Task: estimate the DFT (r2SCAN) result for the F<sub>O</sub>-H<sub>i</sub> associate in ferroelectric orthorhombic hafnium(IV) oxide (charge -2, at a 3-fold site of O, C1 symmetry, local vibrational mode: the 2nd highest of 3).
Answer: Δω<sub>harm</sub> (H→D at the defect) -368.4 cm^-1 and H/D wavenumber ratio in the harmonic approximation on deuteration of the defect 1.386